Relaxed structures from a DFT study of Y at the coincidence interface of Mo(110) with TiN(001)

They can include metastable forms and reference structures, such as a clean host or a free molecule. Learned potentials proposed many of the starting structures, and made any amorphous part.

A periodic cell (Mo69N40Ti40Y), relaxed in r2SCAN with the first 32 atoms held:
150
Lattice="8.1857 0 0 1.819 10.29 0 0 0 22.2019" pbc="T T T"
N 4.09 0.006 18.455
N 6.087 2.063 18.514
N 3.911 8.24 18.514
N 8.182 0.006 18.633
Ti 6.169 0.065 18.627
Ti 4.034 2.012 18.583
Ti 6.021 4.099 18.626
Ti 3.978 6.204 18.626
Ti 5.964 8.291 18.583
Ti 3.829 10.238 18.627
N 2.019 2.012 18.674
Ti 8.172 2.114 18.725
N 4.009 4.093 18.707
N 8.087 4.115 18.713
Ti 1.993 4.153 18.685
N 1.911 6.188 18.713
N 5.989 6.21 18.707
Ti 8.005 6.15 18.685
Ti 1.826 8.189 18.725
N 7.979 8.291 18.674
Mo 4.085 3.926 20.912
Mo 5.914 6.377 20.912
Mo 2.296 1.406 21.02
Mo 7.702 8.897 21.02
Mo 7.676 1.219 21.227
Mo 5.025 1.287 21.184
Mo 6.89 3.856 21.203
Mo 3.109 6.447 21.203
Mo 4.973 9.016 21.184
Mo 2.322 9.084 21.227
Mo 1.296 3.853 21.275
Mo 8.702 6.45 21.275
Mo 4.089 0.004 1.06
Mo 3.177 2.604 1.106
Mo 5.88 2.579 1.092
Mo 2.303 5.144 1.146
Mo 5.003 5.149 1.093
Mo 4.114 7.72 1.095
Mo 6.82 7.697 1.11
Mo 1.368 0.048 1.152
Mo 0.456 2.553 1.168
Mo 7.696 5.158 1.151
Mo 9.539 7.747 1.17
Mo 8.629 10.254 1.154
Mo 2.282 1.286 3.338
Mo 4.995 1.294 3.341
Mo 4.101 3.861 3.344
Mo 3.191 6.432 3.344
Mo 5.896 6.439 3.341
Mo 4.997 9.008 3.346
Mo 7.704 9.013 3.341
Mo 7.715 1.288 3.365
Mo 1.365 3.855 3.353
Mo 6.816 3.865 3.355
Mo 8.635 6.436 3.359
Mo 2.275 9.003 3.361
Mo 4.077 0.013 5.544
Mo 7.703 5.12 5.538
Mo 4.094 7.731 5.547
Mo 9.545 7.748 5.536
Mo 1.361 0.012 5.579
Mo 6.807 0.003 5.578
Mo 0.46 2.567 5.566
Mo 3.194 2.571 5.573
Mo 5.896 2.557 5.559
Mo 2.286 5.14 5.556
Mo 5.002 5.133 5.569
Mo 6.797 7.723 5.585
Mo 2.29 1.286 7.782
Mo 5.024 1.325 7.822
Mo 7.732 1.267 7.8
Mo 1.38 3.739 7.789
Mo 6.859 3.816 7.784
Mo 4.095 3.862 7.812
Mo 3.208 6.415 7.756
Mo 5.791 6.41 7.827
Mo 4.968 8.986 7.838
Mo 2.284 9.057 7.791
Mo 7.665 9.091 7.779
Y 8.647 6.442 7.931
Mo 6.434 0.109 9.992
Mo 3.738 2.013 10.042
Mo 8.354 2.429 10.007
Mo 6.282 8.269 10.021
Mo 3.618 10.172 9.999
Mo 5.692 4.014 10.085
Mo 2.225 4.448 10.091
Mo 4.241 6.255 10.108
Mo 1.748 8.048 10.072
Mo 7.657 5.772 10.258
Ti 0.004 0.016 12.13
Ti 4.097 0.007 12.076
Ti 1.995 2.086 12.144
Ti 6.089 2.059 12.138
N 2.036 0.003 12.183
N 6.157 0.012 12.18
N 4.027 2.047 12.21
N 8.148 2.078 12.2
Ti 3.993 4.126 12.213
Ti 8.088 4.114 12.203
Ti 1.9 6.184 12.201
Ti 6.007 6.165 12.215
N 1.863 8.235 12.232
Ti 3.925 8.247 12.158
Ti 8.005 8.223 12.161
N 5.976 8.254 12.212
N 1.957 4.138 12.278
N 6.021 4.087 12.291
N 3.961 6.204 12.266
N 8.053 6.174 12.312
Ti 2.042 0.004 14.284
N 4.093 0.006 14.255
Ti 6.144 0.015 14.288
N 8.185 0.009 14.299
N 1.996 2.064 14.324
Ti 4.04 2.05 14.305
N 6.092 2.059 14.294
Ti 8.141 2.066 14.309
Ti 1.86 8.237 14.312
N 3.911 8.244 14.299
N 8.006 8.241 14.33
Ti 5.964 8.252 14.315
Ti 1.957 4.13 14.371
N 3.996 4.121 14.365
Ti 6.036 4.104 14.371
N 8.091 4.12 14.368
N 1.909 6.182 14.362
Ti 3.959 6.191 14.351
N 6.001 6.18 14.373
Ti 8.039 6.175 14.358
Ti 4.089 0.008 16.444
N 2.041 0.008 16.451
N 6.141 0.005 16.451
Ti 8.185 0.006 16.492
Ti 1.987 2.056 16.513
N 4.043 2.061 16.456
Ti 6.102 2.053 16.462
N 8.141 2.06 16.489
N 1.95 4.12 16.535
Ti 3.992 4.116 16.538
N 6.049 4.122 16.508
Ti 8.1 4.111 16.524
Ti 1.9 6.191 16.522
N 3.951 6.18 16.5
Ti 6.008 6.187 16.547
N 8.05 6.184 16.532
N 1.859 8.245 16.495
Ti 3.897 8.249 16.46
N 5.956 8.242 16.457
Ti 8.013 8.248 16.515

A slab (Mo69N40Ti40Y), relaxed in r2SCAN with the first 32 atoms held:
150
Lattice="8.1857 0 0 1.819 10.29 0 0 0 33.25" pbc="T T F"
N 4.089 0.005 12.863
N 6.086 2.062 12.922
N 3.911 8.238 12.922
N 8.182 0.005 13.041
Ti 6.168 0.064 13.035
Ti 4.034 2.011 12.991
Ti 6.02 4.098 13.034
Ti 3.977 6.202 13.034
Ti 5.963 8.289 12.991
Ti 3.829 10.236 13.035
N 2.019 2.01 13.082
Ti 8.172 2.113 13.133
N 4.009 4.092 13.115
N 8.086 4.113 13.121
Ti 1.993 4.152 13.093
Ti 8.005 6.148 13.093
N 1.911 6.187 13.121
N 5.988 6.208 13.115
Ti 1.825 8.187 13.133
N 7.979 8.29 13.082
Mo 4.084 3.924 15.32
Mo 5.913 6.376 15.32
Mo 2.296 1.404 15.428
Mo 7.701 8.896 15.428
Mo 7.676 1.217 15.636
Mo 5.024 1.285 15.592
Mo 6.889 3.854 15.612
Mo 3.108 6.446 15.612
Mo 4.973 9.015 15.592
Mo 2.321 9.083 15.636
Mo 1.295 3.851 15.683
Mo 8.702 6.449 15.683
N 2.042 0.005 6.498
N 6.136 0.005 6.498
N 4.044 2.067 6.506
N 8.138 2.067 6.509
N 1.952 4.123 6.532
N 6.045 4.124 6.524
N 3.952 6.176 6.524
N 8.045 6.177 6.532
N 1.859 8.233 6.509
N 5.954 8.233 6.506
Ti 4.089 0.005 6.669
Ti 8.182 0.005 6.69
Ti 1.997 2.068 6.703
Ti 6.091 2.069 6.686
Ti 3.998 4.125 6.713
Ti 8.091 4.125 6.714
Ti 1.906 6.175 6.714
Ti 5.999 6.176 6.712
Ti 3.906 8.231 6.685
Ti 8 8.232 6.703
Ti 2.038 0.005 8.713
N 4.089 0.005 8.677
Ti 6.14 0.005 8.713
N 8.182 0.005 8.716
N 1.997 2.065 8.735
Ti 4.042 2.066 8.722
N 6.092 2.065 8.701
Ti 8.14 2.064 8.722
Ti 1.952 4.121 8.746
Ti 6.044 4.125 8.739
N 8.092 4.122 8.747
N 1.906 6.178 8.746
Ti 3.953 6.175 8.739
Ti 8.045 6.179 8.746
Ti 1.857 8.236 8.722
N 3.905 8.235 8.701
Ti 5.956 8.234 8.722
N 8.001 8.235 8.735
N 3.998 4.122 8.751
N 6 6.178 8.752
Ti 4.089 0.005 10.83
Ti 6.102 2.06 10.843
Ti 3.895 8.24 10.843
N 2.038 0.005 10.871
N 6.14 0.005 10.871
Ti 8.182 0.005 10.862
Ti 1.989 2.057 10.879
N 4.042 2.064 10.872
N 8.141 2.062 10.905
N 1.95 4.12 10.932
Ti 3.994 4.117 10.908
N 6.047 4.125 10.903
Ti 8.098 4.114 10.886
Ti 1.9 6.187 10.886
N 3.951 6.176 10.903
Ti 6.003 6.183 10.909
N 8.047 6.18 10.932
N 1.856 8.238 10.905
N 5.956 8.236 10.872
Ti 8.008 8.243 10.879
Mo 4.091 0.002 17.673
Mo 3.18 2.602 17.726
Mo 5.88 2.58 17.709
Mo 4.999 5.149 17.711
Mo 4.117 7.715 17.712
Mo 6.822 7.695 17.733
Mo 1.371 0.045 17.774
Mo 0.458 2.552 17.792
Mo 2.299 5.142 17.768
Mo 7.697 5.157 17.769
Mo 9.541 7.746 17.787
Mo 8.632 10.252 17.773
Mo 2.29 1.281 19.964
Mo 5.003 1.29 19.972
Mo 7.714 1.296 19.975
Mo 1.364 3.859 19.975
Mo 4.096 3.859 19.971
Mo 6.816 3.87 19.973
Mo 3.189 6.432 19.979
Mo 5.901 6.438 19.973
Mo 8.647 6.431 19.987
Mo 2.283 9.005 19.984
Mo 5.005 9.006 19.974
Mo 7.713 9.007 19.976
Mo 1.349 0.012 22.19
Mo 4.078 0 22.212
Mo 0.459 2.575 22.192
Mo 3.188 2.576 22.204
Mo 5.902 2.56 22.203
Mo 7.732 5.145 22.199
Mo 2.284 5.167 22.224
Mo 5.014 5.154 22.212
Mo 1.369 7.716 22.217
Mo 4.1 7.734 22.206
Mo 6.837 7.709 22.192
Mo 8.637 10.282 22.214
Mo 2.279 1.277 24.441
Mo 7.728 1.306 24.408
Mo 4.101 3.841 24.432
Mo 1.385 3.871 24.432
Mo 6.838 3.854 24.429
Mo 5.872 6.442 24.41
Mo 2.311 8.981 24.436
Mo 5.028 8.995 24.373
Mo 7.724 9.034 24.415
Mo 4.997 1.285 24.474
Mo 3.191 6.438 24.472
Mo 8.607 6.478 24.5
Mo 1.23 0.131 26.535
Mo 3.179 2.601 26.528
Mo 5.917 2.597 26.537
Mo 2.316 5.098 26.543
Mo 5.046 5.06 26.513
Mo 7.739 5.13 26.534
Mo 1.368 7.727 26.504
Mo 8.808 10.257 26.541
Mo 0.478 2.578 26.569
Y 6.472 7.964 26.998

A slab (Mo69N40Ti40Y), relaxed in r2SCAN with the first 32 atoms held:
150
Lattice="8.1857 0 0 1.819 10.29 0 0 0 33.25" pbc="T T F"
N 4.089 0.005 12.863
N 6.086 2.062 12.922
N 3.911 8.238 12.922
N 8.182 0.005 13.041
Ti 6.168 0.064 13.035
Ti 4.034 2.011 12.991
Ti 6.02 4.098 13.034
Ti 3.977 6.202 13.034
Ti 5.963 8.289 12.991
Ti 3.829 10.236 13.035
N 2.019 2.01 13.082
Ti 8.172 2.113 13.133
N 4.009 4.092 13.115
N 8.086 4.113 13.121
Ti 1.993 4.152 13.093
Ti 8.005 6.148 13.093
N 1.911 6.187 13.121
N 5.988 6.208 13.115
Ti 1.825 8.187 13.133
N 7.979 8.29 13.082
Mo 4.084 3.924 15.32
Mo 5.913 6.376 15.32
Mo 2.296 1.404 15.428
Mo 7.701 8.896 15.428
Mo 7.676 1.217 15.636
Mo 5.024 1.285 15.592
Mo 6.889 3.854 15.612
Mo 3.108 6.446 15.612
Mo 4.973 9.015 15.592
Mo 2.321 9.083 15.636
Mo 1.295 3.851 15.683
Mo 8.702 6.449 15.683
N 2.042 0.005 6.498
N 6.136 0.005 6.498
N 4.043 2.067 6.505
N 8.138 2.067 6.509
N 1.952 4.123 6.532
N 6.045 4.124 6.524
N 3.952 6.176 6.524
N 8.045 6.177 6.532
N 1.859 8.233 6.509
N 5.954 8.233 6.505
Ti 4.089 0.005 6.669
Ti 8.182 0.005 6.69
Ti 1.997 2.068 6.703
Ti 6.091 2.07 6.685
Ti 3.998 4.125 6.712
Ti 8.091 4.125 6.714
Ti 1.906 6.175 6.714
Ti 5.999 6.176 6.712
Ti 3.906 8.231 6.685
Ti 8 8.232 6.703
Ti 2.038 0.005 8.713
N 4.089 0.005 8.676
Ti 6.14 0.005 8.713
N 8.182 0.005 8.716
N 1.997 2.065 8.735
Ti 4.042 2.066 8.722
N 6.092 2.065 8.701
Ti 8.14 2.064 8.722
Ti 1.952 4.121 8.746
Ti 6.044 4.125 8.739
N 8.092 4.122 8.747
N 1.906 6.178 8.747
Ti 3.953 6.175 8.739
Ti 8.045 6.179 8.746
Ti 1.857 8.236 8.722
N 3.906 8.235 8.701
Ti 5.955 8.234 8.722
N 8.001 8.235 8.735
N 3.998 4.122 8.751
N 6 6.178 8.751
Ti 4.089 0.005 10.83
Ti 6.102 2.06 10.843
Ti 3.895 8.24 10.843
N 2.038 0.005 10.872
N 6.14 0.005 10.872
Ti 8.182 0.005 10.86
Ti 1.989 2.057 10.879
N 4.042 2.064 10.872
N 8.141 2.062 10.904
N 1.951 4.12 10.932
Ti 3.994 4.117 10.909
N 6.047 4.125 10.903
Ti 8.098 4.114 10.886
Ti 1.9 6.187 10.885
N 3.951 6.176 10.903
Ti 6.003 6.183 10.908
N 8.047 6.18 10.932
N 1.856 8.238 10.904
N 5.956 8.236 10.872
Ti 8.008 8.243 10.879
Mo 4.09 0.006 17.672
Mo 3.176 2.604 17.729
Mo 5.88 2.583 17.71
Mo 5 5.151 17.712
Mo 4.119 7.718 17.713
Mo 6.821 7.698 17.726
Mo 1.367 0.045 17.779
Mo 0.457 2.552 17.783
Mo 2.302 5.143 17.77
Mo 7.698 5.157 17.773
Mo 9.541 7.749 17.788
Mo 8.63 10.255 17.782
Mo 2.29 1.286 19.966
Mo 4.992 1.296 19.981
Mo 7.709 1.296 19.982
Mo 1.36 3.865 19.987
Mo 4.106 3.858 19.977
Mo 6.815 3.863 19.973
Mo 3.185 6.435 19.969
Mo 5.9 6.439 19.978
Mo 8.633 6.444 19.978
Mo 2.29 9.002 19.983
Mo 5.006 9.003 19.975
Mo 7.708 9.017 19.966
Mo 1.367 0.016 22.197
Mo 4.099 0.016 22.229
Mo 3.181 2.59 22.205
Mo 5.899 2.562 22.229
Mo 8.638 2.573 22.2
Mo 4.993 5.146 22.206
Mo 7.71 5.137 22.201
Mo 2.278 5.157 22.186
Mo 4.109 7.729 22.214
Mo 6.82 7.72 22.221
Mo 9.546 7.72 22.202
Mo 8.639 10.289 22.198
Mo 2.27 1.27 24.424
Mo 4.995 1.301 24.434
Mo 7.707 1.295 24.429
Mo 4.084 3.833 24.42
Mo 1.343 3.865 24.372
Mo 6.799 3.873 24.443
Mo 8.666 6.45 24.408
Mo 2.277 9.007 24.39
Mo 7.701 9.029 24.449
Mo 3.23 6.422 24.464
Mo 5.934 6.424 24.465
Mo 4.999 9.031 24.457
Mo 7.93 5.195 26.498
Mo 6.78 7.674 26.508
Mo 4.045 7.776 26.503
Mo 1.283 0.023 26.554
Mo 0.476 2.569 26.557
Mo 2.881 2.682 26.571
Mo 2.243 5.118 26.566
Mo 9.528 7.8 26.576
Mo 8.848 10.154 26.582
Y 5.169 4.878 27.129

A slab (Mo69N40Ti40Y), relaxed in r2SCAN with the first 32 atoms held:
150
Lattice="8.1857 0 0 1.819 10.29 0 0 0 33.25" pbc="T T F"
N 4.089 0.005 12.863
N 6.086 2.062 12.922
N 3.911 8.238 12.922
N 8.182 0.005 13.041
Ti 6.168 0.064 13.035
Ti 4.034 2.011 12.991
Ti 6.02 4.098 13.034
Ti 3.977 6.202 13.034
Ti 5.963 8.289 12.991
Ti 3.829 10.236 13.035
N 2.019 2.01 13.082
Ti 8.172 2.113 13.133
N 4.009 4.092 13.115
N 8.086 4.113 13.121
Ti 1.993 4.152 13.093
Ti 8.005 6.148 13.093
N 1.911 6.187 13.121
N 5.988 6.208 13.115
Ti 1.825 8.187 13.133
N 7.979 8.29 13.082
Mo 4.084 3.924 15.32
Mo 5.913 6.376 15.32
Mo 2.296 1.404 15.428
Mo 7.701 8.896 15.428
Mo 7.676 1.217 15.636
Mo 5.024 1.285 15.592
Mo 6.889 3.854 15.612
Mo 3.108 6.446 15.612
Mo 4.973 9.015 15.592
Mo 2.321 9.083 15.636
Mo 1.295 3.851 15.683
Mo 8.702 6.449 15.683
N 2.042 0.005 6.499
N 6.136 0.005 6.499
N 4.043 2.067 6.505
N 8.138 2.067 6.51
N 1.952 4.123 6.532
N 6.045 4.124 6.524
N 3.952 6.176 6.524
N 8.045 6.177 6.532
N 1.859 8.233 6.51
N 5.954 8.233 6.506
Ti 4.089 0.005 6.67
Ti 8.182 0.005 6.69
Ti 1.997 2.068 6.703
Ti 6.091 2.069 6.686
Ti 3.998 4.125 6.713
Ti 8.091 4.125 6.714
Ti 1.906 6.175 6.714
Ti 5.999 6.175 6.713
Ti 3.906 8.23 6.686
Ti 8 8.232 6.703
Ti 2.038 0.004 8.713
N 4.089 0.005 8.677
Ti 6.14 0.005 8.713
N 8.182 0.005 8.716
N 1.997 2.064 8.735
Ti 4.042 2.066 8.723
N 6.092 2.065 8.701
Ti 8.14 2.064 8.722
Ti 1.952 4.121 8.746
Ti 6.045 4.125 8.74
N 8.091 4.122 8.747
N 1.906 6.178 8.747
Ti 3.952 6.175 8.739
Ti 8.045 6.179 8.746
Ti 1.857 8.236 8.722
N 3.905 8.235 8.701
Ti 5.955 8.234 8.723
N 8 8.235 8.736
N 3.998 4.122 8.752
N 6 6.178 8.751
Ti 4.089 0.005 10.83
Ti 6.102 2.06 10.843
Ti 3.895 8.24 10.843
N 2.038 0.005 10.872
N 6.14 0.005 10.872
Ti 8.182 0.005 10.862
Ti 1.989 2.057 10.878
N 4.042 2.064 10.872
N 8.141 2.062 10.905
N 1.95 4.12 10.932
Ti 3.994 4.117 10.909
N 6.047 4.125 10.903
Ti 8.098 4.114 10.885
Ti 1.9 6.187 10.885
N 3.951 6.175 10.903
Ti 6.003 6.183 10.908
N 8.047 6.18 10.932
N 1.856 8.238 10.905
N 5.956 8.236 10.873
Ti 8.008 8.243 10.878
Mo 4.088 0.005 17.676
Mo 3.179 2.6 17.73
Mo 5.878 2.582 17.708
Mo 4.998 5.151 17.711
Mo 4.117 7.721 17.713
Mo 6.821 7.701 17.727
Mo 1.369 0.045 17.772
Mo 0.458 2.552 17.794
Mo 2.302 5.143 17.767
Mo 7.693 5.158 17.765
Mo 9.537 7.749 17.788
Mo 8.629 10.256 17.778
Mo 2.294 1.284 19.973
Mo 5 1.293 19.987
Mo 7.709 1.296 19.98
Mo 1.355 3.861 19.975
Mo 4.102 3.859 19.973
Mo 6.813 3.868 19.975
Mo 3.181 6.436 19.971
Mo 5.899 6.442 19.974
Mo 8.637 6.443 19.977
Mo 2.283 9.014 19.984
Mo 5.006 9.008 19.973
Mo 7.704 9.018 19.979
Mo 1.357 0.009 22.198
Mo 4.095 0.019 22.241
Mo 0.456 2.574 22.194
Mo 3.178 2.589 22.208
Mo 5.886 2.557 22.223
Mo 7.717 5.145 22.195
Mo 2.268 5.16 22.188
Mo 5.001 5.154 22.194
Mo 4.116 7.748 22.188
Mo 6.822 7.715 22.216
Mo 9.529 7.715 22.193
Mo 8.639 10.282 22.221
Mo 3.146 6.422 24.331
Mo 2.285 1.28 24.433
Mo 7.72 1.322 24.43
Mo 1.34 3.874 24.406
Mo 6.819 3.867 24.387
Mo 5.867 6.462 24.445
Mo 2.319 8.974 24.39
Mo 7.74 9.055 24.433
Mo 4.995 1.305 24.491
Mo 4.106 3.857 24.45
Mo 8.612 6.479 24.494
Mo 5.022 8.95 24.468
Mo 1.324 0.025 26.49
Mo 2.995 2.59 26.545
Mo 8.592 2.656 26.512
Mo 7.628 5.116 26.531
Mo 1.522 7.693 26.485
Mo 2.304 5.055 26.581
Mo 8.974 10.227 26.57
Mo 5.362 4.005 26.748
Mo 4.424 6.297 26.669
Y 6.716 8.1 27.092

A slab (Mo69N40Ti40Y), relaxed in r2SCAN with the first 32 atoms held:
150
Lattice="8.1857 0 0 1.819 10.29 0 0 0 33.25" pbc="T T F"
N 4.089 0.005 12.863
N 6.086 2.062 12.922
N 3.911 8.238 12.922
N 8.182 0.005 13.041
Ti 6.168 0.064 13.035
Ti 4.034 2.011 12.991
Ti 6.02 4.098 13.034
Ti 3.977 6.202 13.034
Ti 5.963 8.289 12.991
Ti 3.829 10.236 13.035
N 2.019 2.01 13.082
Ti 8.172 2.113 13.133
N 4.009 4.092 13.115
N 8.086 4.113 13.121
Ti 1.993 4.152 13.093
Ti 8.005 6.148 13.093
N 1.911 6.187 13.121
N 5.988 6.208 13.115
Ti 1.825 8.187 13.133
N 7.979 8.29 13.082
Mo 4.084 3.924 15.32
Mo 5.913 6.376 15.32
Mo 2.296 1.404 15.428
Mo 7.701 8.896 15.428
Mo 7.676 1.217 15.636
Mo 5.024 1.285 15.592
Mo 6.889 3.854 15.612
Mo 3.108 6.446 15.612
Mo 4.973 9.015 15.592
Mo 2.321 9.083 15.636
Mo 1.295 3.851 15.683
Mo 8.702 6.449 15.683
N 2.042 0.005 6.499
N 6.136 0.005 6.498
N 4.043 2.067 6.505
N 8.138 2.067 6.509
N 1.952 4.123 6.532
N 6.045 4.124 6.524
N 3.952 6.176 6.524
N 8.045 6.177 6.532
N 1.859 8.233 6.509
N 5.954 8.233 6.505
Ti 4.089 0.005 6.669
Ti 8.182 0.005 6.69
Ti 1.997 2.068 6.703
Ti 6.091 2.069 6.686
Ti 3.998 4.125 6.712
Ti 8.091 4.125 6.714
Ti 1.906 6.175 6.715
Ti 5.999 6.175 6.712
Ti 3.906 8.23 6.686
Ti 8 8.232 6.703
Ti 2.038 0.005 8.714
N 4.089 0.005 8.677
Ti 6.14 0.005 8.713
N 8.182 0.005 8.716
N 1.997 2.065 8.735
Ti 4.042 2.066 8.722
N 6.092 2.065 8.701
Ti 8.14 2.064 8.722
Ti 1.952 4.121 8.746
Ti 6.044 4.125 8.739
N 8.092 4.122 8.747
N 1.906 6.178 8.747
Ti 3.953 6.175 8.739
Ti 8.045 6.179 8.746
Ti 1.857 8.236 8.722
N 3.905 8.235 8.701
Ti 5.955 8.234 8.722
N 8.001 8.235 8.735
N 3.998 4.122 8.752
N 6 6.178 8.752
Ti 4.089 0.005 10.831
Ti 6.102 2.06 10.843
Ti 3.895 8.24 10.843
N 2.038 0.005 10.872
N 6.14 0.005 10.872
Ti 8.182 0.005 10.861
Ti 1.989 2.057 10.879
N 4.042 2.064 10.872
N 8.141 2.062 10.904
N 1.951 4.12 10.932
Ti 3.994 4.117 10.909
N 6.047 4.124 10.903
Ti 8.098 4.113 10.885
Ti 1.899 6.186 10.885
N 3.951 6.175 10.903
Ti 6.003 6.183 10.91
N 8.047 6.18 10.932
N 1.856 8.238 10.905
N 5.956 8.236 10.872
Ti 8.008 8.243 10.88
Mo 4.094 0.007 17.671
Mo 3.177 2.605 17.727
Mo 5.885 2.586 17.714
Mo 4.998 5.154 17.709
Mo 4.12 7.723 17.715
Mo 6.822 7.7 17.734
Mo 1.371 0.047 17.776
Mo 0.463 2.555 17.784
Mo 2.304 5.149 17.77
Mo 7.699 5.163 17.769
Mo 9.541 7.753 17.788
Mo 8.635 10.257 17.777
Mo 2.299 1.293 19.966
Mo 5.001 1.296 19.967
Mo 7.718 1.296 19.984
Mo 1.36 3.869 19.978
Mo 4.105 3.874 19.97
Mo 6.818 3.871 19.957
Mo 3.184 6.445 19.976
Mo 8.646 6.445 19.994
Mo 5.905 6.45 19.971
Mo 2.292 9.012 19.993
Mo 5.005 9.015 19.987
Mo 7.714 9.019 19.973
Mo 1.352 0.009 22.213
Mo 4.092 0 22.239
Mo 6.816 0.012 22.207
Mo 0.461 2.595 22.188
Mo 3.18 2.576 22.19
Mo 5.902 2.578 22.193
Mo 2.298 5.178 22.206
Mo 5.01 5.161 22.187
Mo 7.734 5.17 22.203
Mo 4.11 7.739 22.224
Mo 6.838 7.735 22.216
Mo 9.553 7.743 22.218
Mo 2.292 1.302 24.432
Mo 4.993 1.302 24.438
Mo 7.701 1.31 24.402
Mo 1.371 3.856 24.409
Mo 4.112 3.876 24.41
Mo 6.825 3.885 24.426
Mo 5.886 6.466 24.425
Mo 2.313 9.025 24.422
Mo 8.666 6.44 24.453
Mo 3.165 6.472 24.453
Mo 5.013 9.031 24.462
Mo 7.748 8.992 24.504
Mo 6.736 7.626 26.435
Mo 6.882 0.119 26.524
Mo 3.19 2.588 26.522
Mo 5.932 2.668 26.507
Mo 2.33 4.938 26.545
Mo 4.953 5.122 26.528
Mo 7.703 5.246 26.528
Mo 1.146 0.24 26.57
Mo 0.479 2.602 26.574
Y 1.688 7.662 27.142

A slab (Mo70N40Ti40Y), relaxed in r2SCAN with the first 32 atoms held:
151
Lattice="8.1857 0 0 1.819 10.29 0 0 0 33.25" pbc="T T F"
N 4.089 0.005 12.863
N 6.086 2.062 12.922
N 3.911 8.238 12.922
N 8.182 0.005 13.041
Ti 6.168 0.064 13.035
Ti 4.034 2.011 12.991
Ti 6.02 4.098 13.034
Ti 3.977 6.202 13.034
Ti 5.963 8.289 12.991
Ti 3.829 10.236 13.035
N 2.019 2.01 13.082
Ti 8.172 2.113 13.133
N 4.009 4.092 13.115
N 8.086 4.113 13.121
Ti 1.993 4.152 13.093
Ti 8.005 6.148 13.093
N 1.911 6.187 13.121
N 5.988 6.208 13.115
Ti 1.825 8.187 13.133
N 7.979 8.29 13.082
Mo 4.084 3.924 15.32
Mo 5.913 6.376 15.32
Mo 2.296 1.404 15.428
Mo 7.701 8.896 15.428
Mo 7.676 1.217 15.636
Mo 5.024 1.285 15.592
Mo 6.889 3.854 15.612
Mo 3.108 6.446 15.612
Mo 4.973 9.015 15.592
Mo 2.321 9.083 15.636
Mo 1.295 3.851 15.683
Mo 8.702 6.449 15.683
Y 2.323 0.328 4.267
N 2.056 0.015 6.42
N 4.043 2.071 6.489
N 8.12 2.084 6.537
N 1.944 4.142 6.545
N 6.04 4.124 6.531
N 3.954 6.172 6.526
N 8.046 6.177 6.542
N 1.862 8.228 6.523
N 5.971 8.213 6.533
N 7.972 10.289 6.509
Ti 3.909 8.188 6.65
Ti 5.983 10.267 6.631
Ti 8.149 0.006 6.653
Ti 1.965 2.143 6.653
Ti 6.088 2.078 6.687
Ti 4.003 4.124 6.709
Ti 8.076 4.135 6.723
Ti 1.901 6.177 6.723
Ti 6.006 6.175 6.721
Ti 8.014 8.217 6.712
Ti 2.055 0.015 8.599
N 0.002 0.007 8.697
N 4.092 0.006 8.681
Ti 6.136 0.006 8.721
N 1.996 2.065 8.732
Ti 4.026 2.053 8.704
N 6.09 2.065 8.702
Ti 8.149 2.061 8.731
Ti 3.952 6.176 8.744
Ti 1.87 8.243 8.721
N 3.909 8.239 8.684
Ti 5.951 8.239 8.728
N 8.005 8.234 8.742
Ti 1.956 4.119 8.753
N 3.997 4.119 8.751
Ti 6.038 4.122 8.751
N 8.088 4.122 8.753
N 1.906 6.18 8.754
N 6 6.177 8.757
Ti 8.047 6.178 8.763
Ti 4.085 0.006 10.834
Ti 6.103 2.056 10.843
Ti 3.894 8.246 10.848
Ti 0 0.004 10.873
N 2.038 0.006 10.853
N 6.142 0.005 10.87
Ti 1.989 2.051 10.897
N 4.041 2.064 10.87
N 8.14 2.061 10.909
N 1.951 4.117 10.932
Ti 3.995 4.115 10.907
N 6.046 4.124 10.907
Ti 8.097 4.11 10.884
Ti 1.9 6.19 10.885
N 3.951 6.178 10.902
Ti 6.003 6.185 10.909
N 8.047 6.181 10.937
N 1.858 8.239 10.908
N 5.956 8.237 10.876
Ti 8.01 8.248 10.877
Mo 4.089 0.004 17.677
Mo 3.177 2.6 17.727
Mo 5.88 2.579 17.711
Mo 4.999 5.149 17.71
Mo 4.119 7.72 17.711
Mo 6.821 7.7 17.727
Mo 1.367 0.044 17.778
Mo 0.46 2.551 17.789
Mo 2.304 5.143 17.767
Mo 7.694 5.156 17.767
Mo 9.538 7.749 17.789
Mo 8.631 10.255 17.778
Mo 2.295 1.28 19.977
Mo 4.995 1.293 19.978
Mo 7.708 1.289 19.986
Mo 1.358 3.856 19.975
Mo 4.103 3.859 19.971
Mo 6.818 3.864 19.973
Mo 3.182 6.434 19.973
Mo 5.897 6.44 19.971
Mo 8.641 6.443 19.975
Mo 2.291 9.01 19.986
Mo 5.004 9.005 19.978
Mo 7.704 9.018 19.977
Mo 1.357 0.009 22.209
Mo 4.09 0.004 22.25
Mo 0.463 2.576 22.198
Mo 3.176 2.584 22.21
Mo 5.885 2.555 22.211
Mo 5 5.149 22.195
Mo 7.72 5.137 22.183
Mo 2.28 5.16 22.184
Mo 4.115 7.743 22.21
Mo 6.824 7.715 22.209
Mo 9.537 7.722 22.199
Mo 8.644 10.289 22.209
Mo 2.284 1.27 24.448
Mo 7.694 1.312 24.428
Mo 1.341 3.865 24.418
Mo 4.108 3.855 24.437
Mo 6.827 3.874 24.383
Mo 3.174 6.423 24.382
Mo 5.894 6.443 24.436
Mo 8.66 6.432 24.418
Mo 2.307 8.985 24.428
Mo 7.717 9.027 24.448
Mo 4.993 1.312 24.472
Mo 5.008 8.986 24.472
Mo 3.046 2.575 26.509
Mo 8.612 2.613 26.515
Mo 1.39 7.683 26.514
Mo 6.956 7.721 26.509
Mo 1.168 0.106 26.577
Mo 2.335 5.086 26.559
Mo 7.667 5.209 26.559
Mo 8.834 10.19 26.577
Mo 5.411 4.012 26.749
Mo 4.591 6.282 26.749
